First-principles data

When wurtzite AlN alloyed with Mg and V at 25% and 12.5% of the cation sites, respectively (stress-free, one quasi-random Al30Mg12V6N48 cell, single domain) is calculated with r²SCAN+rVV10 (remark: not checked against measurements; the gap is narrow, which makes responses unsure), the e33 is 1.72 C m⁻², the e31 is -0.54 C m⁻², the e15 is -0.21 C m⁻² and the e31,f is -1.31 C m⁻².
We ran r²SCAN+rVV10 on wurtzite GaN alloyed with Ca and Zr at 16.7% and 16.7% of the cation sites, respectively (stress-free, one quasi-random Ga32Ca8Zr8N48 cell, single domain) (remark: not checked against measurements) and found that its e33 is 1.50 C m⁻², its e31 is -0.61 C m⁻², its e15 is -0.31 C m⁻² and its e31,f is -1.40 C m⁻².
We ran r2SCAN on polar orthorhombic (Pca21) Hf0.5Zr0.5O2 with Er on 18.8% of the cation sites and compensating vacancies on 4.69% of the O sites (stress-free, one quasi-random Hf13Zr13Er6O61 cell, single domain, axis 1 the long one and 3 along the polarization as counted from fluorite) (remark: not checked against measurements; the polar phase is strongly distorted; a more distorted form of the stress-free polar phase is lower; functionals disagree widely) and found that its e33 is -0.54 C m⁻².
When wurtzite GaN alloyed with Li and Zr at 12.5% and 25% of the cation sites, respectively (stress-free, one quasi-random Ga30Zr12Li6N48 cell, single domain) is calculated with r²SCAN+rVV10 (remark: not checked against measurements), the e33 is 2.78 C m⁻², the e31 is -0.52 C m⁻², the e15 is -0.22 C m⁻² and the e31,f is -2.23 C m⁻².